DFT results

r²SCAN gives an interstitial W atom in yttrium aluminum nitride YAl3N4 [No. 8] (ordered phase of the alloy) (remark: the guest may have taken a host atom's site; this charge state isn't settled) a distance between W and its nearest neighbor N in the +6 charge state of 1.84 Å and a distance between W and its nearest neighbor N in the +5 charge state of 1.87 Å.